Calculated properties

PBE0-D3(BJ) run on gas-phase reaction Zr(NHiPr)(NMe2)3 → ZrH(NMe2)3 + HN=CMe2 finished: absolute value of the TS imaginary frequency = 132 1/cm, TS C-H bond distance (cleaving bond) = 2.154 Å, TS Zr-N bond distance (cleaving bond) = 2.352 Å, TS Zr-H bond distance (bond being made) = 1.946 Å
PBE0-D3(BJ) run on gas-phase reaction Hf(NiPr2)4 → Hf(NHiPr)(NiPr2)3 + propene finished: absolute value of the TS imaginary frequency = 895 1/cm, TS C-H bond distance (cleaving bond) = 1.707 Å, TS N-C bond distance (cleaving bond) = 1.563 Å, TS N-H bond distance (bond being made) = 1.143 Å